DFT results

Compound, System, Functional, Remark, "Integrated IR absorption intensity per cell, polarised along the surface normal [km/mol]"
"Si(100)-(2×1) with coadsorbed NH2 and H (one pair per dimer, all NH2 along one edge of the dimer row)", "band of the Si-H stretch of SiH bonded to three Si (3 modes per cell) at the reacting site before the step N-H* + HfCl4 → N-HfCl3* + HCl, supercell cross-section 1.2 nm²", GGA-PBEsol, not checked against measurements, 54